DFT results

(001)-oriented polar orthorhombic Hf<sub>0.5</sub>Zr<sub>0.5</sub>O<sub>2</sub> (space group Pca2_1) between short-circuited (110)-oriented molybdenum electrodes (8 cation planes thick, ordered alloy, bcc Mo strained to fit the film, abrupt single-domain model, polarization counted from cubic fluorite, polarized from bottom to top, with one added O atom in the top electrode, one per 79 Å², neutral cell) was studied in LDA on r2SCAN+rVV10 geometries (remark: not checked against measurements), where its E<sub>f</sub> of the added O vs. O<sub>2</sub> at 0 K (uncorrected) equals -2.66 eV.